First-principles data

ordered NpAs$_{0.5}$P$_{0.5}$ (space group P4/mmm) by OFR2 (remark: doubtful: it includes the strain energy of another functional's geometry) -> mixing enthalpy with respect to Pm$\bar{3}$m NpAs and Pm$\bar{3}$m NpP 13.85 meV/atom